Computed values

With a learned potential, on a structure that the potential relaxed and DFT didn't, we obtain for SrS4O13 (C2/c, monoclinic) a volume by a learned potential, on a structure that it relaxed and DFT didn't of 17.71 Å³ per atom, a formation energy by a learned potential, on a structure that it relaxed and DFT didn't of -1.658 eV per atom and an energy above rivals by a learned potential, on a structure that it relaxed and DFT didn't of 46 meV per atom.
Calculations on BaPtO2 (Cmcm) (temperature: 300) with Boltzmann equation in PET-MAD, on a structure that the potential relaxed and DFT didn't yield a share of the lattice thermal conductivity that is tunnelling between modes at 300 K by the Boltzmann equation in a learned potential of 4 %, a share of the heat-carrying phonons' scattering that is by four-phonon collisions at 300 K by the Boltzmann equation in a learned potential of 10 % and a free path beyond which half of the heat is carried at 300 K by the Boltzmann equation in a learned potential of 12.4 nm.
Calculations on Th3CO (P3m1, trigonal) with r²SCAN yield a volume of 21.6 Å³ per atom.
Calculations on MoTiBC (Cmcm, orthorhombic) with r²SCAN+rVV10 yield a calculated band gap of 0.00 eV.
With r²SCAN, we obtain for Cd5NiLu (Cmcm, orthorhombic) an energy of formation of -0.17 eV per atom.
With HSE, we obtain for CuLa2CsSe4 (Cmcm, orthorhombic) a calculated band gap of 1.82 eV.
Calculations on AuGaO3 (Pmma) with derived from perturbation theory for the dielectric response (r²SCAN) yield a birefringence within the layers of 0.729.
With vdW-DF-cx, we obtain for NbSb2S2 (P-6m2) a volume of 22.9 Å³ per atom.